First-principles data

## Cu$_2$O$_3$ [Cmmm], neutral Cu vacancy (site 1 of 3), 30 atoms per supercell
GAM results
mean density of states in a window of roughly ±0.4 eV centred on E$_F$: 0.824 states/eV per atom
spin polarization around the Fermi energy: -0.66 %
total spin moment per cell: 2.833 μ_B
maximum site-projected spin moment: 0.163 μ_B

## Sc$_3$Au$_2$CuZn$_3$ [P31m], neutral Sc on the Au site, 27 atoms per supercell
HSE06 results
mean density of states in a window of roughly ±0.4 eV centred on E$_F$: 0.516 states/eV per atom

## ScHf$_3$Al$_8$ [P3m1]
LDA results
mean density of states in a window of roughly ±0.4 eV centred on E$_F$: 0.424 states/eV per atom

## MAX-phase Ta$_2$GaC, substitutional Au on the Ga site, 1 out of 8
PBEsol results
mean density of states in a window of roughly ±0.4 eV centred on E$_F$: 0.361 states/eV per atom

## Zr$_2$Ru$_3$NiSiGe$_2$ [Pm]
PBEsol results
mean density of states in a window of roughly ±0.4 eV centred on E$_F$: 0.639 states/eV per atom
polycrystalline shear modulus in the Voigt-Reuss-Hill approximation: 60.16 GPa
VRH Young's modulus: 163.6 GPa
highest zone-center phonon frequency of the computed cell: 409.2 1/cm
isotropic Poisson ratio (VRH): 0.360
longitudinal sound velocity v$_l$ (polycrystalline): 5.599 km/s

## Ti$_2$HfNb$_2$C$_5$ [R3m]
HSE12 results
mean density of states in a window of roughly ±0.4 eV centred on E$_F$: 0.184 states/eV per atom

## Cu$_7$Si [Immm]
HSE06 results
mean density of states in a window of roughly ±0.4 eV centred on E$_F$: 0.200 states/eV per atom

## W2Ru3Ir3 [P-6m2], neutral W-on-Ru antisite, 24-atom cell
PBEsol results
mean density of states in a window of roughly ±0.4 eV centred on E$_F$: 0.630 states/eV per atom